| compound | space group | functional | calculated binding energy of the exciton associated with the optical gap [eV] |
|---|---|---|---|
| CdInAsS | R3m | the Wannier-Mott model (on r2SCAN's masses and permittivity) | 0.01 |